compound; symmetry; theory; net moment μ_net with unconstrained spin directions [μB per formula unit]
CoMn₈NiPt₆; Fmm2; r2SCAN, by a search for non-collinear orders; 0.00
B₄Mn₃; Immm; r2SCAN, by a search for non-collinear orders; 7.04